DFT results

According to rev-vdW-DF2, the reaction Ir(acac)(CO)2* + H* → Ir(CO)2* + Hacac* on Ir(211) precovered with 5.5 H per nm² (1.82 nm² cell, Hacac: acetylacetone (enol), acac: acetylacetonate) (remark: the barrier may be too low, as DFT didn't follow the whole path; DFT didn't follow the whole path) has a d(Ir–O) at the transition state for the bond being cleaved of 3.07 Å, an O-H bond length in the transition state (forming bond) of 1.00 Å, a rigid-slab imaginary frequency at the first-order saddle point, given as a positive number of 72 cm⁻¹, a Bader charge on the adsorbate in the transition state (net) of 0.08 e and a ZPE correction to the forward barrier of 0.08 eV.